At the rSCAN level, AlPdRhTa [I4/mmm] shows a density of states within about 0.4 eV of the Fermi level of 0.411 states/eV per atom.
According to r²SCAN, MgSc₂Zr [P4mm] has a formation energy of 0.01 eV/atom.
At the r²SCAN level, Nb5Cu [Cmmm] shows a volume of 17.0 Å³/atom.
According to GGA-PBEsol, Mo₄Nb [R3̄m] (fixed VMo₄ cell) has a calculated band gap of 0.00 eV.
According to GGA-PBEsol, GaRhTiZn [I4̄m2] has a lowest optical phonon at the zone centre (negative if imaginary) of 127.2 cm⁻¹.
According to GGA-PBEsol, CdMg₂O₃ [P3̄m1] has a volume of 10.6 Å³/atom.
According to r²SCAN, Ca₂SSe₂Sn [Imm2] (+0.75% (001) biaxial strain) has a volume of 26.1 Å³/atom.
According to r²SCAN, K₂Li₂Se₄Ti [C2/m] has a calculated smallest direct gap of 0.469 eV.
According to TPSS, ordered La₂Se₂.₅S₀.₅ [Pm] has a mean electron effective mass of 0.51 m_e.
According to HSE, Co₂SnY [I4/mmm] (fixed YRh₂Sn cell) has a lowest optical phonon at the zone centre (negative if imaginary) of 118.2 cm⁻¹.
Experimentally, unstrained MgSe (rock salt, Fm-3m) has a refractive index of 2.44 (at 589 nm). According to G0W0+BSE, wurtzite magnesium selenide (+2.4% equibiaxial strain in (101̄0), other strain components zero) has a refractive index at 589 nm with excitons of 2.249.
At the r²SCAN level, HfNb2WP4 [Pmm2] (remark: doubtful) shows a phonon-limited resistivity at 300 K of 62.0 μΩ cm.
According to PET-OMat-S (machine-learned potential), tin(IV) sulfide [Pnnm] has a volume of 27.0 Å³/atom.
According to PET-OMAD-S (machine-learned potential), RhSiTi [P6₃/mmc] (remark: without LO-TO splitting) has a highest zone-center phonon frequency of 351 cm-1.
According to PBEsol+SOC, rhombohedral gadolinium oxyfluoride has a largest spin moment on one atom of 6.743 μB and a largest orbital moment on one atom, in size of 0.014 μB.
At the r2SCAN+D3(BJ) level, ordered Ti₀.₅Zr₀.₅Se₂ [P3̄m1] (remark: doubtful: the gap is so narrow that the bands may be crossed or inverted) shows a calculated smallest direct gap of 0.343 eV.